Simulation summary

T-lanthanum cuprate (I4/mmm), uniaxially strained by -1% along [001]
functional: LDA
calculated energy gap: 0.00 eV

In3GaH12 (R-3m)
functional: HSE06@PBE
calculated energy gap: 1.21 eV